Relaxed structures from a DFT study of In on Si's site at the Si core of the basal 90° Shockley partial in SiC (P63mc)

They can include metastable forms and reference structures, such as a clean host or a free molecule. Learned potentials proposed many of the starting structures, and made any amorphous part.

The defect in the dipole's cell (C448InSi447, charge -1), relaxed in r2SCAN:
896
Lattice="19.5304 -20.1947 -1.4829 17.7455 20.1947 1.5496 0 0 12.3107" pbc="T T T"
C 7.012 -2.977 -0.085
Si 5.333 -2.253 -0.105
C 19.103 -17.966 -0.037
Si 20.901 -17.342 -0.037
C 15.691 -15.424 -0.016
C 20.983 -15.448 -0.012
Si 17.463 -14.8 -0.01
Si 22.776 -14.825 -0.005
C 17.502 -12.907 0.012
C 22.815 -12.92 0.022
Si 15.739 -12.276 0.014
Si 21.042 -12.285 0.02
Si 26.388 -12.313 0.046
C 10.435 -10.415 0.024
C 15.742 -10.397 0.033
C 21.053 -10.39 0.04
Si 13.97 -9.779 0.033
Si 19.274 -9.76 0.041
Si 24.618 -9.747 0.05
C 8.651 -7.95 0.005
Si 10.421 -7.357 0.037
C 31.809 -5.316 0.027
Si 6.934 -4.853 -0.034
Si 28.179 -4.575 0.037
C 33.734 -2.81 -0.009
C 28.169 -2.602 0.002
Si 31.967 -2.149 -0.024
C 26.396 -10.395 0.052
C 13.945 -7.9 0.051
C 19.251 -7.864 0.061
C 24.614 -7.83 0.066
C 29.968 -7.824 0.052
Si 15.698 -7.259 0.061
Si 21.022 -7.231 0.067
Si 26.398 -7.177 0.067
C 10.414 -5.507 0.061
C 15.647 -5.376 0.086
C 20.969 -5.34 0.089
C 26.383 -5.256 0.081
Si 12.14 -4.82 0.085
Si 17.393 -4.728 0.092
Si 22.738 -4.693 0.096
C 12.085 -2.934 0.133
C 17.278 -2.837 0.116
C 22.621 -2.801 0.127
Si 15.482 -2.221 0.126
Si 20.793 -2.188 0.121
Si 26.225 -2.076 0.134
C 20.576 -0.308 0.14
Si 18.769 0.32 0.131
Si 10.321 -2.408 0.156
C 15.255 -0.337 0.154
Si 13.427 0.277 0.199
Si 24.047 0.369 0.197
C 25.841 -0.222 0.303
C 9.898 -0.573 0.452
C 8.311 -0.557 1.1
C 29.622 -0.196 1.303
C 4.436 -2.871 1.446
Si 7.89 -2.391 1.441
Si 2.713 -2.207 1.446
C 2.932 -0.311 1.408
Si 4.76 0.296 1.363
Si 31.411 0.386 1.424
C 4.938 2.188 1.428
Si 6.777 2.769 1.437
Si 18.245 -17.331 1.504
C 23.656 -15.468 1.53
C 18.329 -15.439 1.526
Si 14.834 -14.777 1.527
Si 20.11 -14.81 1.531
C 14.861 -12.894 1.548
Si 13.095 -12.272 1.55
Si 7.766 -7.351 1.538
C 7.781 -5.493 1.52
C 30.998 -2.758 1.529
Si 34.669 -2.184 1.523
Si 29.209 -2.051 1.5
C 34.879 -0.289 1.486
Si 36.683 0.336 1.497
C 31.588 2.274 1.497
Si 33.361 2.882 1.51
Si 28.167 3.02 1.525
C 6.819 4.678 1.494
C 28.181 4.868 1.54
Si 29.949 5.451 1.538
Si 10.422 10.439 1.544
C 15.795 12.31 1.529
C 21.099 12.286 1.532
Si 17.583 12.93 1.526
Si 22.87 12.885 1.534
Si 12.238 12.975 1.528
C 17.641 14.827 1.504
C 22.908 14.766 1.51
Si 14.097 15.486 1.502
Si 19.435 15.454 1.499
C 19.553 17.355 1.467
Si 17.81 17.998 1.468
C 20.152 -12.912 1.555
C 25.487 -12.944 1.577
Si 18.384 -12.282 1.555
Si 23.712 -12.294 1.567
C 13.097 -10.406 1.565
C 18.391 -10.394 1.575
C 23.724 -10.388 1.584
Si 11.323 -9.806 1.562
Si 16.617 -9.765 1.576
Si 21.942 -9.754 1.584
Si 27.288 -9.746 1.595
C 11.307 -7.944 1.575
C 16.591 -7.876 1.597
C 21.928 -7.851 1.603
C 27.293 -7.818 1.602
Si 13.056 -7.298 1.592
Si 18.353 -7.243 1.603
Si 23.706 -7.209 1.608
Si 29.077 -7.17 1.59
C 13.022 -5.425 1.619
C 18.296 -5.356 1.626
C 23.665 -5.311 1.629
C 29.091 -5.235 1.577
Si 9.542 -4.918 1.602
Si 14.754 -4.753 1.63
Si 20.054 -4.715 1.633
Si 30.924 -4.66 1.563
Si 25.445 -4.646 1.632
C 10.508 2.085 1.649
C 21.251 2.221 1.647
C 26.431 2.388 1.638
Si 12.302 2.768 1.648
Si 17.7 2.833 1.641
Si 22.987 2.876 1.646
C 12.233 4.671 1.605
C 17.612 4.719 1.612
C 22.921 4.758 1.611
Si 8.626 5.288 1.561
Si 14.017 5.329 1.604
Si 19.378 5.359 1.608
Si 24.663 5.432 1.596
C 8.633 7.22 1.555
C 13.981 7.236 1.579
C 19.332 7.248 1.584
C 24.644 7.301 1.578
C 29.958 7.32 1.558
Si 12.198 7.864 1.57
Si 17.552 7.875 1.579
Si 22.866 7.896 1.579
Si 28.181 7.922 1.562
C 12.192 9.778 1.551
C 17.536 9.766 1.557
C 22.859 9.768 1.562
Si 15.766 10.405 1.551
Si 21.084 10.394 1.556
Si 26.399 10.38 1.565
C 9.559 -3.086 1.666
C 14.653 -2.861 1.662
C 19.935 -2.823 1.657
C 25.351 -2.748 1.669
Si 12.869 -2.261 1.682
Si 18.126 -2.203 1.657
Si 23.487 -2.158 1.67
C 17.92 -0.32 1.671
C 23.219 -0.282 1.722
Si 16.106 0.307 1.683
Si 21.419 0.335 1.683
C 15.936 2.198 1.651
C 12.578 -0.379 1.764
Si 10.706 0.185 1.892
Si 26.623 0.544 1.884
Si 7.493 0.209 2.746
Si 28.833 0.547 2.806
C 5.621 -0.354 2.873
C 19.103 -17.966 3.041
Si 20.901 -17.343 3.041
Si 6.934 -4.852 3.045
C 7.012 -2.975 2.993
Si 5.334 -2.249 2.972
C 32.237 -0.262 2.976
Si 2.073 0.325 2.956
Si 34.036 0.35 3.02
C 7.684 2.108 2.967
C 2.24 2.218 2.98
C 34.206 2.24 3.046
C 29.01 2.393 3.041
Si 4.055 2.829 2.975
Si 30.768 2.943 3.043
Si 5.929 5.334 3.034
C 14.972 14.843 3.043
C 20.286 14.814 3.042
Si 22.069 15.422 3.041
Si 16.777 15.466 3.038
C 16.893 17.367 3.012
C 15.691 -15.424 3.062
C 20.984 -15.448 3.066
Si 17.463 -14.8 3.068
Si 22.776 -14.825 3.073
C 17.502 -12.907 3.09
C 22.815 -12.92 3.1
Si 15.739 -12.276 3.091
Si 21.042 -12.286 3.098
Si 26.388 -12.313 3.124
C 10.448 -10.416 3.094
C 15.741 -10.397 3.11
C 21.053 -10.39 3.118
C 26.396 -10.395 3.131
Si 13.967 -9.779 3.11
Si 19.273 -9.76 3.119
Si 24.618 -9.747 3.128
C 8.654 -7.949 3.081
C 13.944 -7.901 3.129
C 19.251 -7.864 3.139
C 24.614 -7.83 3.144
C 29.969 -7.824 3.13
Si 10.422 -7.357 3.114
Si 15.698 -7.259 3.138
Si 21.022 -7.231 3.145
Si 26.398 -7.177 3.145
C 10.416 -5.507 3.138
C 31.811 -5.316 3.104
Si 28.179 -4.575 3.114
C 33.735 -2.81 3.069
C 28.169 -2.602 3.079
Si 31.968 -2.15 3.054
Si 9.544 2.693 3.139
C 9.526 4.627 3.119
C 14.931 4.706 3.149
C 20.277 4.724 3.148
C 25.547 4.83 3.136
C 30.815 4.816 3.071
Si 11.319 5.296 3.134
Si 16.706 5.349 3.144
Si 22.029 5.382 3.146
Si 27.301 5.467 3.091
C 11.305 7.22 3.112
C 16.659 7.244 3.117
C 21.994 7.266 3.122
C 27.298 7.326 3.099
Si 9.528 7.866 3.095
Si 14.877 7.871 3.113
Si 20.212 7.88 3.115
Si 25.52 7.914 3.114
C 9.531 9.789 3.084
C 14.86 9.771 3.087
C 20.201 9.764 3.069
C 25.517 9.774 3.105
Si 13.093 10.416 3.084
Si 18.43 10.398 3.087
Si 23.737 10.385 3.102
C 13.12 12.329 3.069
C 18.454 12.299 3.067
C 23.741 12.261 3.079
Si 14.917 12.944 3.064
Si 20.234 12.918 3.069
C 15.646 -5.376 3.164
C 20.969 -5.34 3.167
C 26.383 -5.256 3.159
Si 12.141 -4.819 3.162
Si 17.393 -4.729 3.17
Si 22.737 -4.693 3.174
C 12.086 -2.934 3.21
C 17.278 -2.837 3.194
C 22.621 -2.801 3.204
Si 10.323 -2.407 3.233
Si 15.482 -2.221 3.203
Si 20.793 -2.188 3.199
Si 26.225 -2.076 3.211
C 15.255 -0.337 3.231
C 20.576 -0.308 3.218
Si 18.769 0.32 3.208
C 13.243 2.168 3.2
C 18.604 2.209 3.184
C 23.868 2.257 3.191
Si 15.017 2.816 3.185
Si 20.358 2.845 3.179
Si 25.57 2.97 3.175
Si 13.427 0.277 3.276
Si 24.047 0.369 3.274
C 25.841 -0.223 3.379
C 9.9 -0.572 3.528
C 8.313 -0.554 4.176
C 29.621 -0.195 4.38
Si 4.76 0.296 4.441
C 4.438 -2.861 4.522
Si 7.894 -2.386 4.517
Si 2.712 -2.206 4.524
C 2.931 -0.31 4.487
Si 31.411 0.386 4.501
C 4.938 2.188 4.505
Si 6.777 2.769 4.515
C 19.551 17.368 4.538
Si 17.808 18.003 4.544
C 18.004 19.899 4.519
Si 18.245 -17.33 4.582
C 23.656 -15.468 4.608
C 18.329 -15.439 4.603
Si 14.834 -14.777 4.604
Si 20.11 -14.81 4.608
C 14.861 -12.895 4.626
C 20.152 -12.912 4.632
Si 13.095 -12.272 4.628
Si 18.384 -12.282 4.633
Si 23.712 -12.294 4.645
C 13.096 -10.406 4.645
Si 11.32 -9.808 4.641
Si 7.766 -7.35 4.616
C 7.785 -5.49 4.598
Si 30.924 -4.66 4.641
C 30.998 -2.759 4.606
Si 34.67 -2.185 4.601
Si 29.209 -2.051 4.577
C 34.879 -0.289 4.564
Si 36.682 0.337 4.576
C 31.587 2.274 4.574
Si 33.361 2.882 4.587
Si 28.167 3.019 4.601
C 6.819 4.678 4.572
C 28.182 4.866 4.616
Si 8.626 5.288 4.639
Si 29.95 5.45 4.615
C 8.633 7.22 4.633
C 19.322 7.22 4.638
C 29.961 7.318 4.635
Si 12.201 7.865 4.648
Si 17.551 7.875 4.649
Si 28.186 7.921 4.638
C 12.199 9.778 4.629
C 17.507 9.767 4.611
C 22.857 9.77 4.643
Si 10.426 10.439 4.622
Si 15.757 10.405 4.618
Si 21.066 10.385 4.607
Si 26.417 10.38 4.635
C 15.793 12.311 4.605
C 21.095 12.285 4.612
Si 17.585 12.931 4.604
Si 22.868 12.881 4.617
Si 12.24 12.975 4.606
C 17.641 14.83 4.578
C 22.908 14.766 4.589
Si 14.1 15.485 4.58
Si 19.43 15.472 4.568
C 25.487 -12.944 4.655
C 18.39 -10.394 4.653
C 23.724 -10.388 4.662
Si 16.615 -9.765 4.654
Si 21.942 -9.754 4.662
Si 27.289 -9.746 4.673
C 11.306 -7.945 4.654
C 16.59 -7.876 4.674
C 21.928 -7.851 4.681
C 27.294 -7.818 4.68
Si 13.055 -7.299 4.67
Si 18.353 -7.243 4.681
Si 23.706 -7.209 4.686
Si 29.078 -7.17 4.668
C 13.022 -5.425 4.697
C 18.296 -5.356 4.704
C 23.665 -5.311 4.706
C 29.091 -5.235 4.655
Si 9.545 -4.917 4.678
Si 14.753 -4.753 4.707
Si 20.054 -4.715 4.71
Si 25.445 -4.646 4.709
C 9.561 -3.085 4.743
C 14.653 -2.861 4.74
C 19.934 -2.823 4.735
C 25.351 -2.747 4.747
Si 18.126 -2.203 4.735
Si 23.486 -2.157 4.748
C 17.919 -0.32 4.749
C 10.509 2.085 4.726
C 15.934 2.196 4.729
C 21.249 2.225 4.725
C 26.433 2.384 4.714
Si 12.303 2.769 4.726
Si 17.698 2.831 4.719
Si 22.987 2.877 4.724
C 12.234 4.671 4.682
C 17.607 4.713 4.688
C 22.922 4.758 4.689
Si 14.019 5.331 4.682
Si 19.372 5.35 4.676
Si 24.664 5.431 4.675
C 13.986 7.238 4.657
C 24.646 7.3 4.656
Si 22.866 7.899 4.661
Si 12.869 -2.261 4.76
C 12.578 -0.378 4.842
C 23.219 -0.281 4.799
Si 16.105 0.306 4.761
Si 21.418 0.337 4.761
Si 10.706 0.186 4.969
Si 26.624 0.541 4.961
Si 7.493 0.209 5.825
Si 28.833 0.547 5.884
C 5.621 -0.352 5.952
Si 2.073 0.325 6.035
C 7.685 2.108 6.045
C 20.093 9.688 5.986
C 19.103 -17.965 6.118
Si 20.901 -17.343 6.119
C 15.69 -15.424 6.14
C 20.983 -15.448 6.143
Si 17.463 -14.8 6.146
Si 6.946 -4.834 6.121
C 7.021 -2.962 6.069
C 33.736 -2.81 6.146
Si 5.336 -2.247 6.05
Si 31.968 -2.15 6.131
C 32.237 -0.262 6.054
Si 34.036 0.35 6.098
C 2.24 2.218 6.058
C 34.206 2.24 6.124
C 29.01 2.393 6.119
Si 4.055 2.829 6.053
Si 30.768 2.943 6.121
C 30.814 4.815 6.149
Si 5.93 5.334 6.112
Si 18.417 10.391 6.135
C 13.123 12.329 6.147
C 18.457 12.3 6.142
Si 14.92 12.943 6.143
Si 20.232 12.964 6.14
C 14.975 14.842 6.122
C 20.278 14.852 6.101
Si 22.07 15.436 6.116
Si 16.781 15.465 6.117
C 16.896 17.367 6.09
Si 22.776 -14.825 6.151
C 17.501 -12.907 6.168
C 22.814 -12.92 6.178
Si 15.738 -12.276 6.169
Si 21.042 -12.286 6.176
Si 26.388 -12.313 6.201
C 10.444 -10.417 6.179
C 15.74 -10.397 6.188
C 21.052 -10.39 6.196
C 26.397 -10.395 6.208
Si 13.967 -9.78 6.188
Si 19.273 -9.76 6.196
Si 24.618 -9.747 6.205
C 8.653 -7.951 6.16
C 13.944 -7.901 6.207
C 19.251 -7.864 6.217
C 24.615 -7.83 6.221
C 29.97 -7.824 6.207
Si 10.421 -7.357 6.192
Si 15.697 -7.259 6.216
Si 21.022 -7.231 6.223
Si 26.398 -7.177 6.222
C 10.416 -5.507 6.217
C 15.646 -5.376 6.242
C 20.969 -5.34 6.245
C 26.383 -5.256 6.237
C 31.811 -5.316 6.182
Si 12.14 -4.82 6.24
Si 17.393 -4.729 6.247
Si 28.179 -4.575 6.192
C 28.169 -2.602 6.157
Si 9.544 2.693 6.217
C 9.526 4.627 6.196
C 14.933 4.708 6.227
C 20.274 4.733 6.227
C 25.552 4.821 6.209
Si 11.32 5.297 6.211
Si 16.71 5.352 6.223
Si 22.03 5.386 6.224
Si 27.304 5.463 6.167
C 11.307 7.22 6.189
C 16.667 7.249 6.197
C 21.995 7.267 6.2
C 27.307 7.322 6.175
Si 9.529 7.866 6.173
Si 14.884 7.873 6.192
Si 20.2 7.869 6.166
Si 25.531 7.911 6.19
C 9.532 9.789 6.161
C 14.873 9.772 6.17
C 25.556 9.771 6.164
Si 13.101 10.416 6.165
Si 23.779 10.376 6.178
C 23.743 12.261 6.16
Si 22.737 -4.693 6.252
C 12.086 -2.934 6.288
C 17.278 -2.837 6.272
C 22.621 -2.801 6.282
Si 10.322 -2.407 6.311
Si 15.482 -2.22 6.282
Si 20.793 -2.188 6.276
Si 26.225 -2.076 6.289
C 15.255 -0.336 6.309
C 20.576 -0.307 6.296
Si 18.769 0.321 6.286
C 13.244 2.169 6.278
C 18.604 2.211 6.262
C 23.868 2.256 6.269
Si 15.019 2.817 6.262
Si 20.357 2.851 6.259
Si 25.572 2.965 6.25
Si 13.428 0.278 6.354
Si 24.046 0.369 6.352
C 25.841 -0.222 6.457
C 9.899 -0.572 6.606
C 8.312 -0.551 7.258
C 29.621 -0.195 7.458
Si 4.76 0.296 7.519
C 4.438 -2.86 7.603
Si 7.894 -2.385 7.598
Si 2.712 -2.206 7.606
C 2.931 -0.309 7.565
C 34.879 -0.289 7.642
Si 31.411 0.386 7.579
C 4.938 2.188 7.584
Si 6.778 2.77 7.593
C 6.819 4.679 7.649
C 19.554 17.365 7.623
Si 17.81 18.001 7.623
C 18.005 19.898 7.597
Si 18.245 -17.331 7.66
C 23.656 -15.468 7.686
C 18.329 -15.439 7.681
Si 14.834 -14.777 7.682
Si 20.11 -14.81 7.686
C 14.861 -12.895 7.705
C 20.152 -12.912 7.71
C 25.487 -12.944 7.732
Si 13.095 -12.272 7.706
Si 18.384 -12.282 7.711
Si 23.712 -12.294 7.722
C 13.096 -10.406 7.724
C 18.39 -10.394 7.731
C 23.724 -10.388 7.739
Si 11.32 -9.808 7.722
Si 16.615 -9.765 7.731
Si 21.942 -9.754 7.739
C 11.306 -7.945 7.732
Si 7.766 -7.35 7.691
Si 13.055 -7.299 7.748
Si 29.078 -7.17 7.745
C 7.785 -5.49 7.675
C 29.091 -5.235 7.732
Si 30.924 -4.66 7.718
C 30.999 -2.759 7.684
Si 34.67 -2.185 7.679
Si 29.209 -2.051 7.655
Si 36.682 0.337 7.653
C 31.587 2.274 7.652
Si 33.36 2.882 7.665
Si 28.167 3.019 7.68
C 28.182 4.865 7.696
Si 8.626 5.288 7.717
Si 29.95 5.45 7.693
C 8.634 7.22 7.711
C 13.988 7.239 7.734
C 19.337 7.256 7.738
C 24.675 7.267 7.733
C 29.961 7.318 7.714
Si 12.203 7.865 7.725
Si 17.561 7.883 7.734
Si 22.905 7.88 7.734
Si 28.186 7.92 7.718
C 23.08 9.692 7.717
C 12.2 9.778 7.706
C 17.547 9.772 7.712
Si 10.427 10.439 7.699
Si 15.778 10.406 7.706
In 21.084 10.402 7.715
Si 26.41 10.377 7.721
C 15.797 12.31 7.685
C 21.1 12.523 7.684
Si 17.591 12.925 7.681
Si 22.875 12.932 7.688
Si 12.241 12.975 7.683
C 17.645 14.826 7.659
C 22.931 14.807 7.665
Si 14.101 15.485 7.657
Si 19.436 15.466 7.654
Si 27.289 -9.746 7.75
C 16.59 -7.876 7.752
C 21.928 -7.851 7.758
C 27.294 -7.818 7.757
Si 18.353 -7.243 7.759
Si 23.706 -7.209 7.763
C 13.022 -5.425 7.775
C 18.296 -5.356 7.782
C 23.665 -5.311 7.784
Si 9.544 -4.916 7.758
Si 14.753 -4.753 7.785
Si 20.054 -4.714 7.788
Si 25.445 -4.645 7.787
C 9.56 -3.084 7.822
C 14.653 -2.861 7.818
C 19.934 -2.823 7.812
C 25.351 -2.747 7.825
Si 12.869 -2.261 7.837
Si 18.126 -2.203 7.812
Si 23.486 -2.157 7.825
C 17.92 -0.319 7.826
Si 16.106 0.308 7.839
Si 21.418 0.338 7.839
C 10.509 2.085 7.804
C 15.937 2.199 7.806
C 21.249 2.226 7.802
C 26.432 2.385 7.794
Si 12.303 2.769 7.803
Si 17.701 2.837 7.796
Si 22.987 2.877 7.801
C 12.235 4.672 7.76
C 17.613 4.722 7.767
C 22.925 4.757 7.766
Si 14.02 5.332 7.759
Si 19.379 5.368 7.763
Si 24.676 5.416 7.752
C 12.578 -0.378 7.92
C 23.219 -0.281 7.877
Si 10.705 0.186 8.047
Si 26.624 0.542 8.039
Si 7.493 0.21 8.903
C 5.622 -0.354 9.03
Si 28.833 0.547 8.962
C 7.012 -2.976 9.147
Si 5.334 -2.249 9.129
C 32.237 -0.262 9.131
Si 2.073 0.325 9.113
C 7.685 2.109 9.123
C 2.24 2.218 9.136
Si 4.055 2.829 9.131
C 19.103 -17.966 9.197
Si 20.901 -17.342 9.196
C 15.69 -15.424 9.217
C 20.983 -15.448 9.221
Si 17.463 -14.8 9.223
Si 22.776 -14.825 9.229
C 17.502 -12.907 9.245
Si 15.739 -12.276 9.247
C 8.654 -7.95 9.239
Si 6.933 -4.852 9.197
C 33.735 -2.81 9.224
C 28.169 -2.602 9.234
Si 31.968 -2.15 9.209
Si 34.036 0.35 9.176
C 34.206 2.241 9.202
C 29.01 2.393 9.197
Si 30.768 2.943 9.199
C 30.814 4.815 9.227
Si 5.93 5.334 9.189
Si 27.304 5.464 9.247
C 9.532 9.789 9.238
C 14.873 9.772 9.249
Si 13.101 10.416 9.242
C 13.123 12.329 9.225
C 18.458 12.299 9.228
C 23.743 12.261 9.229
Si 14.92 12.943 9.22
Si 20.232 12.964 9.224
C 14.975 14.842 9.199
C 20.278 14.853 9.217
Si 22.07 15.436 9.195
Si 16.781 15.465 9.194
C 16.896 17.367 9.168
C 22.814 -12.92 9.255
Si 21.042 -12.285 9.253
Si 26.388 -12.313 9.279
C 10.448 -10.416 9.264
C 15.741 -10.397 9.266
C 21.053 -10.39 9.273
C 26.396 -10.395 9.285
Si 13.967 -9.779 9.267
Si 19.273 -9.76 9.274
Si 24.618 -9.747 9.283
C 13.944 -7.901 9.285
C 19.251 -7.864 9.294
C 24.614 -7.83 9.299
C 29.969 -7.824 9.285
Si 10.422 -7.356 9.271
Si 15.698 -7.259 9.294
Si 21.022 -7.231 9.3
Si 26.398 -7.177 9.3
C 10.416 -5.506 9.295
C 15.646 -5.376 9.319
C 20.969 -5.34 9.322
C 26.383 -5.256 9.314
C 31.811 -5.316 9.259
Si 12.141 -4.819 9.318
Si 17.393 -4.728 9.325
Si 22.737 -4.693 9.329
Si 28.179 -4.575 9.269
C 17.278 -2.837 9.349
C 18.604 2.211 9.34
C 23.868 2.256 9.347
Si 9.544 2.693 9.295
Si 15.019 2.817 9.34
Si 20.357 2.851 9.336
Si 25.572 2.965 9.333
C 9.526 4.627 9.274
C 14.933 4.708 9.305
C 20.274 4.733 9.309
C 25.552 4.821 9.296
Si 11.32 5.297 9.289
Si 16.71 5.352 9.301
Si 22.03 5.385 9.301
C 11.307 7.22 9.266
C 16.667 7.249 9.277
C 21.995 7.267 9.276
C 27.308 7.322 9.258
Si 9.529 7.866 9.25
Si 14.884 7.873 9.271
Si 20.199 7.867 9.305
Si 25.531 7.91 9.267
C 25.556 9.771 9.28
Si 18.416 10.39 9.282
Si 23.779 10.376 9.252
C 12.086 -2.934 9.366
C 22.621 -2.801 9.36
Si 10.322 -2.407 9.39
Si 15.482 -2.22 9.359
Si 20.793 -2.188 9.354
Si 26.225 -2.076 9.366
C 15.255 -0.336 9.386
C 20.576 -0.307 9.373
Si 13.428 0.278 9.432
Si 18.769 0.321 9.363
Si 24.046 0.369 9.43
C 13.244 2.169 9.355
C 20.091 9.686 9.445
C 25.841 -0.222 9.535
C 9.899 -0.573 9.685
C 8.311 -0.556 10.333
C 29.621 -0.195 10.535
C 2.932 -0.31 10.643
Si 4.76 0.296 10.597
Si 18.245 -17.331 10.738
C 4.436 -2.871 10.679
Si 7.89 -2.391 10.674
Si 2.713 -2.207 10.684
Si 29.209 -2.051 10.733
C 34.879 -0.289 10.72
Si 36.683 0.337 10.731
Si 31.411 0.386 10.657
C 4.938 2.188 10.662
C 31.587 2.275 10.73
Si 6.777 2.77 10.671
Si 33.361 2.882 10.743
C 6.819 4.678 10.727
C 17.641 14.83 10.74
C 22.908 14.766 10.741
Si 14.1 15.485 10.734
Si 19.43 15.473 10.741
C 19.551 17.369 10.708
Si 17.808 18.003 10.703
C 18.004 19.899 10.674
C 23.656 -15.468 10.763
C 18.329 -15.439 10.759
Si 14.834 -14.777 10.76
Si 20.11 -14.81 10.764
C 14.861 -12.894 10.783
C 20.152 -12.911 10.787
C 25.487 -12.944 10.81
Si 13.095 -12.272 10.784
Si 18.384 -12.282 10.788
Si 23.712 -12.294 10.8
C 13.097 -10.406 10.803
C 18.391 -10.394 10.808
C 23.724 -10.388 10.817
Si 11.323 -9.806 10.802
Si 16.617 -9.765 10.809
Si 21.942 -9.754 10.817
Si 27.288 -9.746 10.827
C 11.307 -7.944 10.81
C 16.591 -7.876 10.83
C 21.928 -7.851 10.836
C 27.293 -7.818 10.835
Si 7.766 -7.351 10.769
Si 13.056 -7.298 10.826
Si 18.353 -7.243 10.836
Si 23.706 -7.209 10.841
Si 29.077 -7.17 10.823
C 7.781 -5.493 10.753
C 29.091 -5.235 10.81
Si 9.542 -4.918 10.834
Si 30.924 -4.659 10.795
C 30.998 -2.758 10.761
Si 34.669 -2.184 10.757
Si 28.167 3.019 10.759
C 12.234 4.671 10.838
C 17.607 4.713 10.846
C 22.922 4.758 10.844
C 28.182 4.866 10.775
Si 8.626 5.288 10.794
Si 14.019 5.331 10.837
Si 24.664 5.431 10.828
Si 29.95 5.45 10.772
C 8.633 7.22 10.788
C 13.986 7.238 10.812
C 19.322 7.22 10.84
C 24.646 7.3 10.81
C 29.961 7.319 10.793
Si 12.201 7.865 10.803
Si 17.551 7.875 10.82
Si 22.866 7.899 10.808
Si 28.186 7.921 10.797
C 12.199 9.778 10.783
C 17.506 9.767 10.813
C 22.857 9.769 10.792
Si 10.426 10.439 10.777
Si 15.756 10.405 10.795
Si 21.066 10.385 10.817
Si 26.417 10.38 10.806
C 15.793 12.311 10.764
C 21.095 12.284 10.763
Si 17.585 12.93 10.758
Si 22.868 12.881 10.761
Si 12.24 12.975 10.761
C 13.022 -5.424 10.853
C 18.296 -5.356 10.859
C 23.665 -5.311 10.862
Si 14.754 -4.753 10.863
Si 20.054 -4.715 10.865
Si 25.445 -4.645 10.865
C 9.559 -3.086 10.899
C 14.653 -2.861 10.896
C 19.935 -2.823 10.89
C 25.351 -2.747 10.903
Si 12.869 -2.261 10.915
Si 18.126 -2.203 10.89
Si 23.486 -2.157 10.903
C 17.92 -0.319 10.904
Si 16.105 0.306 10.916
Si 21.418 0.337 10.916
C 10.509 2.085 10.882
C 15.934 2.196 10.884
C 21.249 2.225 10.88
C 26.433 2.385 10.873
Si 12.303 2.769 10.881
Si 17.698 2.831 10.874
Si 22.987 2.877 10.879
Si 19.373 5.35 10.851
C 12.578 -0.378 10.997
C 23.219 -0.281 10.955
Si 10.705 0.185 11.125
Si 26.624 0.542 11.118
Si 7.492 0.207 11.98
Si 28.833 0.547 12.04
C 5.621 -0.357 12.107
C 32.237 -0.262 12.209
Si 2.073 0.326 12.19
C 7.684 2.107 12.2
C 2.24 2.218 12.213
Si 4.055 2.829 12.208
C 16.893 17.367 12.247
Si 34.035 0.35 12.253
C 34.206 2.241 12.279
C 29.01 2.393 12.275
Si 30.768 2.943 12.277
C 30.815 4.815 12.305
Si 5.929 5.334 12.267
Si 27.301 5.467 12.324
C 11.305 7.22 12.343
C 27.298 7.326 12.333
Si 9.528 7.866 12.328
Si 25.52 7.914 12.344
C 9.531 9.789 12.316
C 14.86 9.771 12.333
C 25.517 9.774 12.339
Si 13.093 10.416 12.323
Si 18.43 10.398 12.329
Si 23.737 10.385 12.327
C 13.12 12.329 12.303
C 18.454 12.299 12.303
C 23.741 12.261 12.31
Si 14.917 12.945 12.298
Si 20.234 12.918 12.297
C 14.972 14.843 12.278
C 20.286 14.814 12.277
Si 22.069 15.422 12.271
Si 16.777 15.466 12.273
C 13.243 2.168 12.433
C 18.604 2.209 12.417
C 23.868 2.258 12.425
Si 9.543 2.692 12.372
Si 15.018 2.816 12.418
Si 20.358 2.845 12.416
Si 25.57 2.97 12.409
C 9.526 4.627 12.351
C 14.931 4.706 12.383
C 20.277 4.724 12.389
C 25.547 4.83 12.369
Si 11.318 5.296 12.366
Si 16.706 5.349 12.379
Si 22.029 5.381 12.378
C 16.659 7.244 12.358
C 21.994 7.266 12.355
Si 14.877 7.871 12.35
Si 20.212 7.88 12.356
C 20.201 9.764 12.361
C 18.006 19.896 13.752
